DFT results

Crystal & Symmetry & Functional & Slope of ln(magnetic moment) vs. ln(volume) & Bulk modulus B [GPa] \\
\hline
Ni$_{5}$Ti$_{4}$Sc & P4/mmm & DFT-r2SCAN & 2.97 & 150 \\
MnMgSbO$_{6}$ & P-31c & r2SCAN+U & 0.45 & 129 \\
AlFeLa & C2/m & DFT-r2SCAN & 0.89 & 53.5 \\
SnLa$_{4}$Ge & P2$_{1}$/m & DFT-r2SCAN & 3.29 & 44.4 \\